Calculated properties

Q: What does r²SCAN give for CoFeSi2 (P21, no. 4)?
A: The cell volume per atom is 10.7 A^3/atom.